Computed values

corundum Al2O3, V_Al-mediated Ga_Al diffusion, triply negative / r2SCAN meta-GGA (remark: this method missed its lab check) / migration energy for three-dimensional diffusion: 2.38 eV
bixbyite Y2O3 (Ia-3), interstitial Fe diffusion, net charge 0, unpaired electrons: 2 / r2SCAN meta-GGA / migration barrier in all three dimensions: 0.90 eV
rock salt ZrN (Fm-3m), V_Zr-mediated Ni_Zr diffusion / r2SCAN meta-GGA / migration barrier in all three dimensions: 2.63 eV / max. ETS over solute jumps: 2.63 eV
monoclinic ZrO2, Zr vacancy hopping, net charge -4 / r2SCAN meta-GGA (remark: not checked against measurements) / migration barrier for the shortest hop (3.35 Å): 2.04 eV
zinc blende BN, interstitial Mn diffusion, net charge 0, unpaired electrons: 1 / CCSD(T) embedded in RPA+ (remark: If the spin changes on the way, to 3 unpaired electrons, the barrier in r2SCAN could be as low as 1.60 eV; If the spin changes on the way, to 3 unpaired electrons, the barrier in HSE06 could be as low as 1.38 eV; this method missed its lab check) / migration energy for three-dimensional diffusion: 2.23 eV
orthorhombic Ta2CaO6, interstitial Ca diffusion, ion charge: 2, path: the easiest / r2SCAN on a learned potential's paths / barrier height for migration: 3.97 eV
monoclinic HfO2, interstitial Sn diffusion, net charge +4 / RPA+ on r2SCAN's orbitals (remark: this method missed its lab check) / migration energy barrier Em within the (-1 0 2) plane: 2.65 eV
SiC, As migration by the interstitial mechanism, 4H, charge +1, unpaired electrons: 2 / RPA+ on r2SCAN's orbitals (remark: If the spin changes on the way, to 0 unpaired electrons, the barrier in HSE06 could be as low as 3.06 eV; The program warned of lost_moment; this method missed its lab check) / migration energy barrier Em within the (0 0 1) plane: 2.97 eV
α-quartz GeO2 (P3_121), interstitial Cl diffusion, singly negative / HSE06 hybrid DFT / migration energy (Em) parallel to [0 0 1]: 0.15 eV
GaN, B migration by the interstitial mechanism, wurtzite, charge +3 / RPA+ on HSE06's orbitals (remark: this method missed its lab check) / migration energy barrier Em within the (0 0 1) plane: 1.29 eV
Ga2O3 (C2/m), Na migration by the interstitial mechanism, β-phase, charge +1 / HSE06 hybrid DFT / migration energy (Em) parallel to [0 1 0]: 0.37 eV
zinc blende ZnS, interstitial Mg diffusion, doubly positive / r2SCAN meta-GGA (remark: this method missed its lab check) / migration energy for three-dimensional diffusion: 0.91 eV
ZnTe, interstitial F diffusion, singly negative / RPA+ on r2SCAN's orbitals (remark: this method missed its lab check) / migration energy for three-dimensional diffusion: 0.96 eV
rhombohedral TaLiO3 (R3c), interstitial As diffusion, net charge +5 / HSE06 hybrid DFT (remark: The lowest form's or the saddle's largest moves, in the smaller cell and then in HSE06, add up to over 0.8 Å, so HSE06's value is less sure) / migration barrier in all three dimensions: 3.04 eV
Si, V_Si-mediated O_Si diffusion, doubly negative / RPA+ on HSE06's orbitals (remark: In HSE06 the form with 2 unpaired electrons is 0.09 eV lower, and its own barrier is 1.96 eV; HSE06's gap at that k-point is only 0.34 eV in one structure, and the RPA is unsure at small gaps; The program warned of gap_may_close; this method missed its lab check) / migration energy for three-dimensional diffusion: 1.63 eV
zircon-type ZrSiO4 (I4_1/amd), interstitial Cl diffusion, singly positive / r2SCAN meta-GGA / migration energy (Em) parallel to [0 0 1]: 0.32 eV / Em (3D, upper bound): 0.80 eV
MgO, N migration by the vacancy mechanism, rock-salt, on O's site, paired with a vacancy of O, charge +1 / r2SCAN meta-GGA (remark: this method missed its lab check) / migration energy for three-dimensional diffusion: 2.52 eV
TiO2 (P42/mnm), Mg migration by the interstitial mechanism, rutile, charge +2 / r2SCAN meta-GGA / migration energy (Em) parallel to [0 0 1]: 0.38 eV / Em (3D, upper bound): 0.79 eV
rutile SnO2, O vacancy hopping, doubly positive / RPA+ on HSE06's orbitals (remark: not checked against measurements) / barrier height for a single migration step of 2.92 Å (second-shortest distance): 1.40 eV
BeO (P63mc), N migration by the interstitial mechanism, wurtzite, charge -3 / r2SCAN meta-GGA / migration barrier in all three dimensions: 2.94 eV
hexagonal La2O3, interstitial K diffusion, singly positive / HSE06 hybrid DFT (remark: this method missed its lab check) / migration energy barrier Em within the (0 0 1) plane: 1.00 eV
rock salt TiC (Fm-3m), V_Ti-mediated Nb_Ti diffusion / r2SCAN meta-GGA (remark: The search reached its limit of time before it had tried every likely hop, so a lower path is likelier than usual; The C atoms round a vacancy of Ti can bond to each other in many ways, of which a search meets only some) / migration barrier in all three dimensions: 7.14 eV / max. ETS over solute jumps: 6.58 eV
AlN, interstitial Sb diffusion, singly negative / r2SCAN meta-GGA (remark: r2SCAN's barrier changed by +0.52 eV from the smaller supercell to the larger, so it may not be converged in the cell's size) / 2D migration barrier in the (0 0 1) plane: 2.15 eV / Em (3D, upper bound): 2.23 eV
Mn3Ba4O10 (Cmce), Ba vacancy hopping, ion charge: 2, path: the easiest / r2SCAN+U on a learned potential's paths / barrier height for migration: 1.99 eV